{"formula": "an SnS-type monolayer of SnS", "case": "at +1% biaxial strain, relaxed from a polar start", "xc": "r2SCAN", "remark": "not checked against measurements", "2D normal stress along the armchair axis (tension positive, compression negative) [N/m]": 0.28, "2D membrane stress in the zigzag (ZZ) direction (+ tensile, − compressive) [N/m]": 0.53}